## nickel substituted for scandium at the coincidence-site-lattice (CSL) interface of Al<sub>3</sub>Sc(111) and Ti(0001), interface of 1:4 surface cells, lattices rotated 0° relative to each other, Ti strain components -1.6% and -1.6%, one Sc atom per 0.87 nm² replaced by the solute at 3.1 Å from the interface
r²SCAN results
remark: not checked against measurements; an idealized interface, with no sites tried inside the Ti
segregation energy relative to a substitutional site in bulk Al<sub>3</sub>Sc (negative = favorable segregation): 0.05 eV